Computed values

bare Cu(111) surface, reaction Ru(tmm)(CO)3 → Ru(tmm)(CO)2* + CO* (Ru(tmm)(CO)3 = tricarbonyl(trimethylenemethane)ruthenium) at a full inhibitor layer of p-toluidine (bound by toluidine → C7H8N* + ½ H2; 4.0 per nm²), 1.48 nm² cell, gas at 10 Pa; transition-state theory on r2SCAN+rVV10 (remark: not checked against measurements; a surface atom is drawn up, over an unknown barrier; an unconfirmed saddle; the inhibitors move aside, over an unknown barrier; the product can fall back, so it assumes a further step that takes 1 s; with estimated vibrations); lg(r_net / s⁻¹) per site, competing pathways excluded, T = 150 °C -28.4; lg(r_net / s⁻¹) per site, competing pathways excluded, T = 250 °C -25.5; lg(r_net / s⁻¹) per site, competing pathways excluded, T = 350 °C -23.5
amorphous HfO2 surface bearing 6.7 OH groups per nm², reaction [C2H4S2]H* + Hf(NMe2)4 → [C2H4S2]Hf(NMe2)3* + HNMe2 (Hf(NMe2)4 = tetrakis(dimethylamido)hafnium) at a full inhibitor layer of 1,2-ethanedithiol (bound by ethanedithiol + OH* → C2H5S2* + H2O; 3.3 per nm²), 1.19 nm² cell, gas at 10 Pa; transition-state theory on HSE06-D3(BJ)//r2SCAN+rVV10 (remark: not checked against measurements; one patch of a glass that a learned potential made; with estimated vibrations); lg(r_net / s⁻¹) per site, competing pathways excluded, T = 150 °C 3.1; lg(r_net / s⁻¹) per site, competing pathways excluded, T = 250 °C 1.9; lg(r_net / s⁻¹) per site, competing pathways excluded, T = 350 °C 1.0
bare Ru(0001) surface, reaction Ta(NtBu)(NMe2)3 → C10H26N4Ta* + H* (by C-H scission; Ta(NtBu)(NMe2)3 = (tert-butylimido)tris(dimethylamido)tantalum) at a full inhibitor layer of butanethiol (bound by BuSH → C4H9S* + ½ H2; 5.7 per nm²), less one molecule per cell,, 1.57 nm² cell, gas at 10 Pa; transition-state theory on rev-vdW-DF2//r2SCAN+rVV10 (remark: not checked against measurements; an unconfirmed saddle; assumes that the H is carried off; with estimated vibrations); lg(r_net / s⁻¹) per site, competing pathways excluded, T = 150 °C -28.0; lg(r_net / s⁻¹) per site, competing pathways excluded, T = 250 °C -24.0; lg(r_net / s⁻¹) per site, competing pathways excluded, T = 350 °C -21.3
bare TiN(100), reaction [C8H17S]* + MoO2Cl2 → Cl* + [C8H17S]MoO2Cl* at a full inhibitor layer of 1-octanethiol (bound by OctSH → C8H17S* + ½ H2; 5.6 per nm²), less one molecule per cell,, 1.78 nm² cell, gas at 10 Pa; transition-state theory on optB88-vdW//r2SCAN+rVV10 (remark: not checked against measurements; from a constrained structure, not a true saddle; in the adsorbed product the ligand only bridges to the surface; other bonds change too; the reference layer relaxed to a lower form; the top may be a constrained point on the way into the layer; the top of the way in, as none of the reaction's own was located; with estimated vibrations); lg(r_net / s⁻¹) per site, competing pathways excluded, T = 250 °C -1.4; lg(r_net / s⁻¹) per site, competing pathways excluded, T = 400 °C -1.2; lg(r_net / s⁻¹) per site, competing pathways excluded, T = 550 °C -1.3
bare W(110), reaction [C4H9S]* + Hf(OtBu)4 → OtBu* + [C4H9S]Hf(OtBu)3 (Hf(OtBu)4 = tetrakis(tert-butoxo)hafnium) at a full inhibitor layer of butanethiol (bound by BuSH → C4H9S* + ½ H2; 6.1 per nm²), less one molecule per cell,, 1.48 nm² cell, gas at 10 Pa; transition-state theory on r2SCAN+rVV10 (remark: not checked against measurements; from a constrained structure, not a true saddle; the final products' energy is unknown; the reference layer relaxed to a lower form; with estimated vibrations); lg(r_net / s⁻¹) per site, competing pathways excluded, T = 150 °C -98.8; lg(r_net / s⁻¹) per site, competing pathways excluded, T = 250 °C -81.3; lg(r_net / s⁻¹) per site, competing pathways excluded, T = 350 °C -69.4
amorphous Al2O3 with 7.2 OH per nm², reaction C10H23OSi* + H2 → C10H24OSi + H* at a full inhibitor layer of (dimethylamino)dimethyl(octyl)silane (bound by SiMe2(nOct)(NMe2) + H* → SiC10H23* + C2H7N; 2.7 per nm²), 1.11 nm² cell, gas at 10 Pa; transition-state theory on rev-vdW-DF2//r2SCAN+rVV10 (remark: r2SCAN+rVV10 missed its lab check on layers' densities and losses; crowded by its periodic images; includes a surface proton's move; one patch of a glass that a learned potential made; the loss may only thin the layer; the slab has a lower form); lg(r_net / s⁻¹) per site, competing pathways excluded, T = 150 °C -17.9; lg(r_net / s⁻¹) per site, competing pathways excluded, T = 250 °C -13.9; lg(r_net / s⁻¹) per site, competing pathways excluded, T = 350 °C -11.2; lg(r_net / s⁻¹) per site, competing pathways excluded, T = 450 °C -9.3
amorphous SiO2 surface bearing 4.1 OH groups per nm², reaction O-[C3H9Si]* + SiH2I2 → O-SiH2I* + [C3H9Si]I at a full inhibitor layer of (dimethylamino)trimethylsilane (bound by SiMe3(NMe2) + H* → SiC3H9* + C2H7N; 2.8 per nm²), less one molecule per cell,, 1.45 nm² cell, gas at 10 Pa; transition-state theory on r2SCAN+rVV10 (remark: not checked against measurements; one patch of a glass that a learned potential made; the slab has a lower form; with estimated vibrations); lg(r_net / s⁻¹) per site, competing pathways excluded, T = 250 °C -19.3; lg(r_net / s⁻¹) per site, competing pathways excluded, T = 400 °C -15.2; lg(r_net / s⁻¹) per site, competing pathways excluded, T = 550 °C -12.6
amorphous MoO3 with 4.1 OH/nm² (model of the native oxide on Mo), reaction O-H* + Mo(PhEt)2 → O-Mo(PhEt)(PhEt·H)* (Mo(PhEt)2 = bis(ethylbenzene)molybdenum), 1.46 nm² cell, gas at 10 Pa; transition-state theory on optB88-vdW//r2SCAN+rVV10 (remark: r2SCAN+rVV10 missed its lab check on sticking probabilities; a higher saddle may lie on the way; a lower path may exist; one patch of a glass that a learned potential made; other bonds change too; the product can fall back, so it assumes a further step that takes 1 s; with estimated vibrations); lg(r_net / s⁻¹) per site, competing pathways excluded, T = 150 °C -13.2; lg(r_net / s⁻¹) per site, competing pathways excluded, T = 250 °C -10.7; lg(r_net / s⁻¹) per site, competing pathways excluded, T = 350 °C -9.1; lg(r_net / s⁻¹) per site, competing pathways excluded, T = 450 °C -7.9